r2SCAN gives Ba5Rh2O9 (P321) an average Bader volume per Ba atom of 23.6 Å3, an average Bader volume per Rh atom of 10.7 Å3 and an average Bader volume per O atom of 13.7 Å3. r2SCAN predicts that ZrMn3 (P1) has an average Bader volume per Zr atom of 15.7 Å3 and an average Bader volume per Mn atom of 16.2 Å3. r2SCAN predicts that Ca2PdAg (P21/m) has an average Bader volume per Ca atom of 15.4 Å3, an average Bader volume per Pd atom of 35.2 Å3 and an average Bader volume per Ag atom of 33.7 Å3. r2SCAN gives ordered MgGa1.5Al1.5 (Pmmm) an average Bader volume per Mg atom of 6.0 Å3, an average Bader volume per Ga atom of 23.5 Å3 and an average Bader volume per Al atom of 18.8 Å3. r²SCAN+rVV10 predicts that C13H13NOSe (P-1) has an average Bader volume per C atom of 10.1 Å3, an average Bader volume per H atom of 6.1 Å3, an average Bader volume per O atom of 16.7 Å3, an average Bader volume per N atom of 11.1 Å3 and an average Bader volume per Se atom of 36.3 Å3. r2SCAN gives Mn2FeZnN (P4/mmm) an average Bader volume per Mn atom of 11.3 Å3, an average Bader volume per Fe atom of 11.8 Å3, an average Bader volume per Zn atom of 15.4 Å3 and an average Bader volume per N atom of 9.2 Å3. r2SCAN gives La3RhAl3Si2 (P-62m) an average Bader volume per La atom of 22.2 Å3, an average Bader volume per Rh atom of 29.5 Å3, an average Bader volume per Al atom of 15.1 Å3 and an average Bader volume per Si atom of 28.9 Å3. r²SCAN+U gives TlNb3VCl11 (Pnma) an average Bader volume per Tl atom of 33.9 Å3, an average Bader volume per Nb atom of 13.3 Å3, an average Bader volume per V atom of 11.1 Å3 and an average Bader volume per Cl atom of 27.3 Å3. r2SCAN predicts that Ba2Au3As (Fmmm) has an average Bader volume per Ba atom of 26.4 Å3, an average Bader volume per Au atom of 29.1 Å3 and an average Bader volume per As atom of 28.4 Å3. r2SCAN predicts that Sr3Rh2Ga2 (Pbcm) has an average Bader volume per Sr atom of 20.9 Å3, an average Bader volume per Rh atom of 28.9 Å3 and an average Bader volume per Ga atom of 27.0 Å3. r2SCAN gives Tl2Zn3RuF12 (R-3m) an average Bader volume per Tl atom of 34.2 Å3, an average Bader volume per Zn atom of 8.6 Å3, an average Bader volume per Ru atom of 10.6 Å3 and an average Bader volume per F atom of 14.6 Å3. r2SCAN predicts that CrIrGa2 (Fm-3m) has an average Bader volume per Cr atom of 11.0 Å3, an average Bader volume per Ir atom of 20.9 Å3 and an average Bader volume per Ga atom of 12.2 Å3. r²SCAN+rVV10 predicts that SrN2I2 (C2/m) has an average Bader volume per Sr atom of 20.4 Å3, an average Bader volume per N atom of 19.8 Å3 and an average Bader volume per I atom of 56.7 Å3. r²SCAN+U+rVV10 predicts that CrN6H18I7 (C2/m) has an average Bader volume per Cr atom of 8.4 Å3, an average Bader volume per N atom of 14.3 Å3, an average Bader volume per H atom of 3.7 Å3 and an average Bader volume per I atom of 47.8 Å3. r²SCAN+rVV10 gives Cs8Sb2Po (Immm) an average Bader volume per Cs atom of 42.1 Å3, an average Bader volume per Sb atom of 68.5 Å3 and an average Bader volume per Po atom of 69.4 Å3. r2SCAN predicts that ordered Ba0.5Sr0.5Mg (Fm-3m) has an average Bader volume per Ba atom of 35.6 Å3, an average Bader volume per Sr atom of 26.8 Å3 and an average Bader volume per Mg atom of 47.6 Å3.